DFT results

| compound | symmetry | lab value | theory | calculated band gap [eV] |
|---|---|---|---|---|
| KY2InSe4 | P2/m | - | hybrid DFT (HSE06) | 1.43 |
| K5Pb3CuI12 | Pm, monoclinic | - | HSEsol | 3.60 |
| K2ZrO2(O2) | Pbcn, orthorhombic | - | DFT (r2SCAN) | 4.17 |
| sodium bismuthate | R-3c, rhombohedral | NaBiO3 (R-3): band gap 2.6 eV | hybrid DFT (HSE06) | 2.65 |